Task: estimate the result of a mean-field microkinetic model on r²SCAN+rVV10//rev-vdW-DF2 (worse than guessing on published processes) for the Ru(dmbd)(CO)<sub>3</sub>/N<sub>2</sub>H<sub>4</sub> thermal ALD process for Ru on Ru(10-11) (doses: 10 Pa for 2 s then 100 Pa for 10 s, with 5 s purges, dmbd: 2,3-dimethylbutadiene) (remark: this model missed its lab check; the precursor already loosens a ligand as it lands; the model has no sink for the precursor's carbon, so any that stays limits growth; self-limited growth).
Answer: net growth per cycle of ruthenium at a deposition temperature of 400 °C 2.0 atoms/nm²